compound & symmetry & system & method & remark & result \\
\hline
SnGe₅S₂Se₄ & C2/m, monoclinic & - & PET-MAD-S 1.6 (machine-learned potential) & without LO-TO splitting & highest zone-center phonon 256 cm-1 \\
Zr2Mo2CrC5 & R3m & +2% uniaxial strain along [0001] & DFT-HSE06 & - & density of states within about 0.2 eV of the Fermi level 0.185 states/eV per atom; spin polarisation near the Fermi level 4.84 %; largest spin moment on one atom 2.517 μB \\
La2Ni3ZnSb4 & P-4m2 & +0.5% uniaxial strain along [110] & DFT-PBEsol & - & energy relative to the unstrained cell 0.007 meV/atom; uniaxial stress, positive in tension 0.365 GPa \\
CuCo2Al3 & I4/mmm & - & PET-OMat-S (machine-learned potential) & - & lowest optical phonon at the zone centre (negative if imaginary) 133.7 cm⁻¹ \\
YOI & R-3m & - & HSE06+BSE & - & binding energy of the lowest direct exciton 0.385 eV; refractive index at 589 nm with excitons 2.231 \\
FeGe₂ (iron digermanide) & C2/m, monoclinic & - & DFT-PBEsol & - & formation energy -0.16 eV/atom \\
Mn₂Mg₅Ga & Pbam, orthorhombic & - & DFT-r2SCAN & - & bulk modulus 49 GPa \\
Nb₂Sn₃Te₁₀ & P3̄m1, trigonal & - & r2SCAN+rVV10 & - & density 6.596 g/cm³; mean distance to the nearest neighbour 2.892 Å; lattice constant a 3.960 Å; mean distance from the Nb site to its 6 nearest neighbours 2.854 Å \\
ReWS3Se & P3m1 & - & HSE06+D3(BJ) & - & magnetic moment 0.15 μB/atom \\
V₃Pt₅ & P2/m, monoclinic & on the lattice of Mn3Pt5 & DFT-r2SCAN & - & density of states within about 0.4 eV of the Fermi level 1.161 states/eV per atom \\
ordered HgS₀.₂₅Se₀.₅Te₀.₂₅ & R3m, rhombohedral & -1.5% biaxial strain in the (10-10) plane & DFT-r2SCAN & doubtful: the k-mesh, or the interpolation on it, may be too coarse & shortest distance from Te to its first shell of neighbours 2.769 Å \\
TaW₆Cu & P4/mmm, tetragonal & - & EAM (force field) & - & shear modulus (Hill average) 123.9 GPa; Young's modulus (Hill average) 318.5 GPa; elastic constant C11 419.7 GPa; elastic constant C12 151.3 GPa; elastic constant C13 175.1 GPa; elastic constant C33 388.6 GPa \\